Calculated properties

gas-phase reaction Hf(MeCp)2(CH3)2 + Si(OH)2(OSiH3)2 → Hf(OSi(OH)(OSiH3)2)(MeCp)2(CH3) + CH4, second reactant: a molecular model of a geminal silanol; surface modeled: silica by ωB97X-D3(BJ) => H-O distance (reacting bond in the second reactant) 0.96 Å, H-O Mayer bond order (reacting bond in the second reactant) 0.93
ordered PbZr₀.₅Ti₀.₅O₃ (No. 160), manganese substituting for zirconium by hybrid DFT (HSE06) (remark: a charge may not be stable; a further charge may be stable; this method missed its lab check) => highest stable charge 3 e
bare monoclinic ZrO2(-111), Cl atom (bonded to Al, and to Zr of the surface; one of 2 alike) of intact adsorbed AlCl3, coverage 0.75 per nm² by HSE06 ΔSCF on r²SCAN+rVV10 geometries (remark: its lab check passed, but had no case like this; at best metastable, as a reacted form is lower) => core-level Cl 2p3/2 binding energy (from the vacuum level of the adsorbate-free surface, calibrated to one measured line) 204.37 eV
gaseous TiPh(OMe)3⁻, doublet, anion of: trimethoxo(phenyl)titanium by ωB97X-D3(BJ) => zero-point energy 5.782 eV
ZnO (zinc(II) oxide), silver substituting for zinc neighboring nitrogen substituting for oxygen, charge 0, spin 1, about C1 symmetry, nucleus: Ag with 1 N at 2.02 Å and 3 O at 2.15 to 2.25 Å, part of the defect, 2.02 Å from the atom with the most spin by r²SCAN on HSE06 geometries (remark: transition-metal guests' couplings missed their lab check; the ground state is unsure; rough, as it's sensitive to the k-mesh; the orbital term is left out, and may be large) => isotropic ¹⁰⁷Ag hyperfine coupling a 0.64 MHz, axial ¹⁰⁷Ag hyperfine coupling b (A∥ = a + 2b) -16.6 MHz
Ce-doped wurtzite Zn₀.₆₇Mg₀.₃₃O with Ce on 2.08% of cation sites and charge-compensating vacancies on 2.08% of cation sites, 0 GPa, one Zn₃₀Mg₁₆CeO₄₈ quasirandom supercell, spatially uniform +P to −P switching through P6_3/mmc by DFT (r2SCAN) (remark: not checked against measurements) => energy of the reversed state relative to the start, with the dopants left in place 0.9 meV per formula unit, spontaneous polarization (half the charge switched along c) 85.1 μC/cm²
surface reaction CNH_ads → CN_ads + H_ads on Ti₅Si₃(0001), Si/Ti termination by harmonic transition-state theory on RPBE//rev-vdW-DF2 (remark: the program warned about an electronic state) => log10 of the backward rate constant in s⁻¹ (300 °C, per site at unit coverages) 2.0
Co (cobalt metal) (No. 194), brittle cleavage along a (0001) sheet of Ir solutes occupying Co lattice sites, iridium sheet concentration 4.78/nm², equivalent to 1 in every 4 primitive planar cells, neutral supercell, split at an interlayer distance of 1.98 Å by DFT (PBEsol) => traction (at a rigid opening of 2.2 Å) 5.50 GPa
α-Al₂O₃(0001) originally bare, then O → 2 Cl substitution at 2.9 per nm², recoil ejection of AlCl from the surface, kick along the outward normal to the group fragment of 1 Al and 1 Cl as a whole, which has 2 Al-O and 2 Al-Cl bonds to the surface and whose Al lies 1.64 Å below the highest atom, 1.37 nm² cell at 0 K by HSE06 on r²SCAN geometries (remark: not checked against measurements) => frozen-atom removal energy (to take neutral fragment of 1 Al and 1 Cl far away with every atom frozen) 10.06 eV
(NH₂ + H)/Si(100)-(2×1) (one pair on each dimer, every NH₂ on the same side of the row), etch step (*Si)2(*SiH)Si(NH2) + HBr(g) → (*Si)2SiBr(NH2) + *SiH2 (HBr breaking the Si-Si dimer bond), 1.18 nm² slab model by RPBE//r²SCAN+rVV10 (remark: not checked against measurements) => reaction energy (from the separated reactants to the product) -0.21 eV
amorphous multicomponent oxide with In, Ga and Zn cations in a mole ratio of 3:2:1, 102 O atoms, defect-free, melt-quenched sample 8 by LAK on r²SCAN geometries (remark: such values missed their lab check; a learned potential made the glass) => mean size of the quadrupole coupling C_Q of ¹⁷O (over all) 3.47 MHz, mean size of the quadrupole coupling C_Q of ¹⁷O (over the 51 bonded to 3 metals) 4.51 MHz, mean size of the quadrupole coupling C_Q of ¹⁷O (over the 51 bonded to 4 metals) 2.43 MHz
SiH3 adsorbed on Si-terminated CoSi2(111) precovered with 4.0 (Cp) per nm², 1.49 nm² cell by rev-vdW-DF2 (remark: the layer rearranges into a higher form than its reference, and a lower one may exist; the layer has a lower arrangement that the search missed) => shortest bond from adsorbate Si to surface Co 2.31 Å, shortest bond from adsorbate Si to surface Si 2.88 Å, longest Si-H bond length within the adsorbate 1.52 Å
clean (10-10) facet of GaN, ordered monolayer of the phosphonic acid C6H7O3P (R-PO(OH)2 → RPO3H* + H*, R = phenyl, H* on a surface anion), coverage 4.06 molecules nm⁻², 2 per surface cell by optB88-vdW on rev-vdW-DF2 geometries (remark: not checked against measurements; protons moved, so the layer isn't quite the equation's product) => reaction energy per molecule (from the uncoated surface and the gas, negative if favourable) -4.85 eV
amorphous InGaZnO4 of low density (4.75 g/cm³), O atom (bonded to 1 In, 1 Ga and 2 Zn; 2.98 Å from the defect) at an O vacancy with one H 3.0 Å away (charge -1; as H on metal; the missing O was bonded to 2 In and 1 Zn; the metals nearest to the vacant site are In at 1.4 Å, In at 2.4 Å, Zn at 2.6 Å, Ga at 3.1 Å and In at 3.7 Å) by HSE06 on r²SCAN geometries (remark: such values missed their lab check; a learned potential made the glass; metals trap two of the electrons, and in HSE06 such forms are almost never as stable as charge +1) => quadrupole coupling C_Q of ¹⁷O 2.30 MHz
interstitial O near the interface of amorphous Al2O3 on amorphous InGaZnO4, 0.5 Å into the amorphous InGaZnO4 from interface 2, bonded to 1 O + 1 Zn at charge +2, bonded to 1 Al + 2 In + 1 Zn at charge -2 by HISS (remark: one site in one model; includes a wider rearrangement of the stack; not converged with the cell's size; its depth differs with its charge; the same calculation in HSE06 missed its lab check) => effective correlation energy U (charge -1) -1.11 eV
GaAs (gallium(III) arsenide), copper substituting for gallium neighboring an arsenic monovacancy, charge +1, atom: Cu with 3 As at 2.30 Å, part of the defect by r²SCAN ΔSCF (remark: such values missed their lab check, which had only other elements; one k-point can split like atoms by about 0.3 eV) => core-level Cu 2p binding-energy shift (relative to Cu on Ga's site at charge -2) 0.88 eV, initial-state part of the Cu 2p shift (relative to Cu on Ga's site at charge -2) 0.58 eV, final-state (screening) part of the Cu 2p shift (relative to Cu on Ga's site at charge -2) 0.30 eV
Ru(EtCp)2 adsorbed on hydroxylated hexagonal La2O3(0001), with 10.0 OH per nm², undissociated, 0.83 molecules/nm² by r²SCAN+rVV10 (remark: not checked against measurements; one of several forms of this termination; the surface is metastable, as it has a lower form) => adsorption energy (negative if bound) -1.03 eV
neutral hydrolysis of the Zr–N bond of Zr(OH)₃-NHZr(OH)₃ (a model cluster for the oxidized zirconium nitride surface) in water, hydrolysis in pure H₂O, 3 explicit waters in addition to the reactants by ωB97M-V/C-PCM//B3LYP-D4 (remark: this method missed its lab check; the change with temperature is unreliable; rough, as its top isn't a saddle; the metal has fewer neighbors than in many solids, so may react far more easily than its film; the metal may hold too few waters; ωB97M-V's barriers on metals are below measured ones; forms with a further bridge, which can be much lower, were left out) => log10 of the Eyring rate per bond in s⁻¹ (80 °C, in pure water) 2.7, log10 of the Eyring rate per bond in s⁻¹ (160 °C, in pure water) 4.4
O vacancy near the interface of Hf₀.₅Zr₀.₅O₂/SiO₂ on the (001) surface of Si, lower Si(001)/a-SiO₂ interface (interface 4), 2.6 Å into the a-SiO₂, site bonded to 2 Si by hybrid DFT (HSE06) (remark: one site in one model; includes a wider rearrangement of the stack; not converged with the cell's size; this method missed its lab check; includes rebonding) => mass-weighted displacement ΔQ between the charge states (+2/0) 24.1 amu^½ Å
amorphous HfO2 with 6.7 OH per nm², then modified (added HCl: 6.7 per nm²), recoil ejection of H3O from the surface, kick along the outward normal to the group H3O as a whole, which has no covalent bonds to the surface and whose O lies 0.41 Å below the highest atom, 1.19 nm² cell at 0 K by r²SCAN+rVV10 on r²SCAN geometries (remark: not checked against measurements; it's an ion on the surface but leaves neutral, so this includes moving an electron; a learned potential made the glass) => frozen-atom removal energy (to take neutral H3O far away with every atom frozen) 6.82 eV
the reaction SiH4* → SiH3* + H* on Co/Si-terminated CoSi(100) precovered with 13.7 Si per nm², 1.17 nm² cell by rev-vdW-DF2 (remark: this method missed its lab check on clean surfaces' barriers; it binds differently on the clean surface; the clean surface's value is doubtful) => energy of the transition state less that on the clean surface, both relative to the gas 1.39 eV
one additional S atom incorporated in an amorphous Ti₃₇Al₂₇C₃₆ matrix, in one cell, at the most stable site, with nearby atoms Ti 2.41, Ti 2.45, Ti 2.47, Ti 2.52, Ti 2.57, Ti 2.66, Al 2.69, Ti 2.86 Å away, without zero-point energy by PBEsol on rescaled r²SCAN geometries (remark: not checked against measurements; a most stable site has a host atom moved to another place, and a lower one may have been missed; a learned potential made the glass) => solution energy at the most stable site (per atom, from triplet S2 gas) -2.17 eV
Si₂H₆* dissociation to 2 SiH₃* on Rh(211) pre-covered with 5.6 Cl atoms/nm², lateral cell area: 1.07 nm² by harmonic transition-state theory on optB88-vdW//rev-vdW-DF2 (remark: the same calculation in rev-vdW-DF2 missed its lab check on clean surfaces' barriers; an adsorbed state may be short-lived; the path may rise further; only an estimate, as no saddle converged) => log10 of the backward rate constant in s⁻¹ (300 °C, per site at unit coverages) -16.0
gas-phase dissociation BF3(PMe3) → BF2(PMe3) + F by CCSD(T)//ωB97X-D3(BJ) (remark: not checked against measurements) => bond dissociation energy at 0 K 6.98 eV